Calculated properties

crystal & symmetry & case & method & remark & result \\
\hline
P42/nmc-phase Hf$_{0.5}$Zr$_{0.5}$O$_{2}$ whose cation sites are 6.25% Mg and whose O sites are 3.12% vacant, the vacancies compensating the dopant & - & in-plane cell vectors of the polar phase's (001) plane scaled by -2% biaxial strain, own orientation of lowest energy, one special quasi-random Hf$_{15}$Zr$_{15}$Mg$_{2}$O$_{62}$ cell & r²SCAN+rVV10 & the tetragonal cell is distorted, and is tetragonal only on average & density (ρ) 8.070 g/cc; effective polar phonon wavenumber 235 cm^-1 \\
gas-phase reaction Zr(NMe2)3(SH) → Zr(NMe2)3 + SH & - & - & a collision-limit estimate on PBE0-D3(BJ) & not checked against measurements & log10(k∞,max/s⁻¹) at 200 °C -26.5; log10(k∞,max/s⁻¹) at 300 °C -18.8; log10(k∞,max/s⁻¹) at 400 °C -13.5 \\
oxygen interstitial (O_i) in a-In-Ga-Zn-O with In:Ga:Zn = 2:3:1 & - & at a site where it rests at charge 0 as a peroxide ion, with O bonded to In at 2.12 Å, In at 2.19 Å, and O bonded to Ga at 2.00 Å, Ga at 2.03 Å & HISS & a learned potential made the glass; not checked against measurements, and a related check on crystals missed; a single hole may be bound too weakly; one site in one model & defect correlation energy U_eff -0.56 eV \\
NH$_{2}$/NH-terminated β-Si$_{3}$N$_{4}$(0001) with 6.0 NH$_{2}$ nm⁻² and 6.0 NH nm⁻² & - & N atom (in C6H23HfN6Ti; bonded to 2 H, Hf and Ti) of the adsorbed product of the step Hf-N-H* + Ti(NMe2)4 → Hf-N-Ti(NMe2)3* + HNMe2 (earlier: HfCl4 binds at N-H and loses Cl as HCl, then NH3 replaces the grafted group's Cl with NH2, releasing HCl (three times)), coverage 0.67 × 10¹⁴ cm⁻² & HSE06 ΔSCF on r²SCAN+rVV10 geometries & its lab check passed, but had no case like this; the product may have lower forms & N 1s binding energy (referenced to the vacuum level of the adsorbate-free surface, calibrated to one measured line) 401.11 eV; N 1s BE shift from the substrate signal 0.67 eV \\
model SiOCH: methylated a-SiO$_{2}$, 2.8 Si-CH$_{3}$ nm⁻², 1.4 OH nm⁻² & - & reaction O-H* + SiCl4 → O-SiCl3* + HCl, slab cell with a surface area of 1.45 nm² & optB88-vdW//r²SCAN+rVV10 & r2SCAN+rVV10 missed its lab check on barriers; one patch of a glass that a learned potential made; the slab may have a lower form & activation energy E$_{a}$ referenced to the adsorbed state 1.06 eV; E$_{TS}$ − E(separated reactants) 0.43 eV \\
CH$_{2}$C(O)CHC(CH)O* dissociation to CH$_{2}$C(O)CHC(C)O* + H* at the (211) surface of rhodium & - & - & RPBE//rev-vdW-DF2 & not checked against measurements & reaction energy E$_{rxn}$, non-interacting separate adsorbates -0.32 eV \\
AbA BaB stacking configuration of the H-WSTe-on-MoSe$_{2}$ bilayer (S-W-Te, S facing MoSe$_{2}$) & - & stacking listed bottom to top, anions in uppercase, layers strained to a common in-plane lattice constant & optB86b-vdW & not checked against measurements & change in electrostatic potential from the bottom vacuum to the top vacuum 1384.8 mV; ω$_{shear}$ (rigid layers) 15.4 cm^-1; layer-breathing phonon frequency with the layers treated as rigid 29.0 cm^-1 \\
aqueous [Ru(C2H3N3)2(H2O)4]³⁺ & - & octahedral, doublet, ligand bound by 2 ring N, protonated at ring N ×2; ligand, in any protonation state: 1,2,4-triazole & ωB97M-V/SMD//B3LYP-D4 with no outer waters & - & HOMO level -10.441 eV; LUMO energy (may be a diffuse state) -2.019 eV; solvation free energy (continuum model) -1627.5 kJ mol⁻¹; μ about the COM 3.12 D \\
HfO$_{2}$ with the antipolar Pbca structure & - & epitaxially strained to the (001) plane of the polar phase at -1% biaxial strain, in its own lowest-energy orientation & LDA & not checked against measurements & energy referenced to the polar Pca21 film -23.8 meV per formula unit \\
the gas-phase reaction HfCp2Cl2 + SiH(NH2)3 → HfHCpCl2 + Si(NH2)3(cyclo[CHCHCHCHCH]) & - & second reactant: a molecular model of a hydride on nitride; surface modeled: silicon nitride & PBE0-D3(BJ)//ωB97X-D3(BJ) & not checked against measurements & enthalpy barrier at 298 K with respect to the free reactants on the singlet potential energy surface 153.7 kJ mol⁻¹ \\
c-elemental silicon & - & Re interstitial defect (Re$_{i}$), total magnetization (μB): 0 for q = +1, 1 for q = 0 & HSE06 & - & total mass-weighted distortion ΔQ (+1/0) 0.45 amu^½ Å; maximum atomic displacement between charge states +1 and 0 0.02 Å \\
the gas-phase dissociative ionization e⁻ + TiF4(PH3) → TiF4⁺ + PH3 + 2 e⁻ & - & - & PBE0-D3(BJ)//ωB97X-D3(BJ) & not checked against measurements & thermochemical threshold at 0 K 14.53 eV \\
aqueous Si–N hydrolysis (cluster: Si(CH$_{3}$)$_{2}$(NH$_{2}$)-NHSiH$_{3}$, model for: SiCN, reagent: H2O, assisting species: H$_{3}$PO$_{4}$) & - & microsolvated by 3 extra waters, 1 mol/L etchant, associative route & ωB97M-V/SMD//B3LYP-D4 & this method missed its lab check & electronic energy ΔE of the prereaction complex referenced to the free reactants -86.3 kJ mol⁻¹; electronic energy change from the separated reactants to the first transition state (forming the Si-O bond) -62.4 kJ mol⁻¹; electronic energy ΔE of the first intermediate (an adduct) with the separated reactants as zero -77.9 kJ mol⁻¹; electronic energy of the second transition state (2 hydrogen transfers) with respect to the isolated reactants -42.3 kJ mol⁻¹; electronic energy of the adduct intermediate IM2 with respect to the separated reactants -115.3 kJ mol⁻¹; TS3 electronic energy (Si-N bond breaks, vs. free reactants) -95.1 kJ mol⁻¹ \\
the reaction CH3NC(CH3)NCH2* → CH3NC(CH3)NCH* + H* on Ru/Si-terminated CsCl-type RuSi(110) & - & - & r²SCAN+rVV10//rev-vdW-DF2 & the same calculation in rev-vdW-DF2 missed its lab check & activation energy (E$_{a}$) relative to the adsorbed reactant state 0.68 eV; energy of the activated complex relative to the reactant in the gas phase -1.79 eV \\
B diffusion into the Al-terminated Al$_{3}$Ta(110) surface & - & 1.4 × 10¹⁴ B atoms/cm², migration from the most favorable site no deeper than 2.15 Å to the most favorable one 2.15–5 Å deep & RPBE on rescaled rev-vdW-DF2 geometries & not checked against measurements & overall barrier height excluding zero-point energy 2.64 eV \\
the gas-phase dissociative electron attachment e⁻ + IrMe(CO)2 → Ir(CO)2⁻ + CH3 & - & - & B2GP-PLYP-D3(BJ)//ωB97X-D3(BJ) & not checked against measurements & thermochemical threshold at 0 K 0.02 eV \\
binding of H$_{2}$NSO$_{3}$⁻ to [Hf(OH)$_{4}$(H$_{2}$O)$_{2}$] in water with uptake of one H⁺ to form [Hf(H$_{2}$NSO$_{3}$)(OH)$_{3}$(H$_{2}$O)$_{2}$] and H$_{2}$O & - & ligand, in any protonation state: sulfamate & ωB97M-V/SMD//B3LYP-D4 with 12 explicit outer waters plus a DLPNO-CCSD(T) correction found without them & not checked against measurements, and ωB97M-V/SMD's mean absolute error on binding constants is 1.8 log units & logarithm of the equilibrium constant (log_10 K) at 25 °C 4.6 \\
SiC (carborundum) & P6$_{3}$mc & slip on (10$\bar{1}$0) with slip vector [0001], interlayer distance across the slip plane: 1.78 Å & HSE06 on r²SCAN geometries & not checked against measurements & unstable stacking fault energy γ$_{usf}$ with relaxation only normal to the slip plane 4913 mJ/m² \\
CuH$_{2}$⁻(g) → CuH(g) + H⁻(g) & - & - & ωB97M-V//ωB97X-D3(BJ) & not checked against measurements; the double hybrid and the other functionals disagree & dissociation energy (T = 0 K) 3.04 eV \\
bare amorphous InGaZnO4 & - & surface In atom (bonded to 3 O, and to O of the adsorbate; 1.5 Å below the adsorbate-free surface's top heavy atom) beside reacted H2O (split into OH (on Ga and In) and H (on O)), coverage 0.86 per nm² & r²SCAN on r²SCAN+rVV10 geometries & one small patch, and a learned potential made the glass; other products may be lower & ground-state QTAIM charge of In 1.80 e; Bader charge on In in the core-hole state, including the charge of the hole 2.22 e \\
bilayer heterojunction with a GaS top layer and a polar CuInP$_{2}$S$_{6}$ bottom layer & - & √3×√3 on 1×1 cells, rotated by 30°, the polar layer strained to fit, as the polar layer's dipole switches from away from GaS to toward it & HSE06 on r²SCAN+rVV10 geometries & not checked against measurements & shift of the GaS valence band maximum relative to that of the polar layer -0.531 eV; change in conduction band alignment (CBM of GaS referenced to the polar layer's CBM) -0.669 eV; Δ[⟨φ⟩(GaS atoms) − ⟨φ⟩(polar-layer atoms)] 0.592 V \\
the gas-phase dissociative ionization e⁻ + BH2(NHtBu) → BH2 + NHtBu⁺ (rearranged) + 2 e⁻ & - & - & PBE0-D3(BJ)//ωB97X-D3(BJ) & not checked against measurements & thermochemical threshold at 0 K 10.67 eV \\
AlN (wurtzite), Mg content 8.33% and Zr content 8.33% of cation sites & - & (0001) layer biaxially strained by +3%, one quasi-random Al$_{40}$Mg$_{4}$Zr$_{4}$N$_{48}$ structure, one polar domain & r²SCAN+rVV10 & - & frozen-ion piezoelectric constant e33 -0.27 C/m2; e33, ionic part 3.04 C/m2; unrelaxed-ion elastic constant C33 377 GPa \\
Σ15 (5-12)[11-2] symmetric tilt grain boundary in fcc Al & - & - & PBEsol + Landauer transport & the same calculation in r2SCAN missed its lab check & specific resistance 0.271 fΩ m²; average reflection probability R 29.1 %; conductance per area from the Landauer formula 1.071 ×10¹⁵ S/m² \\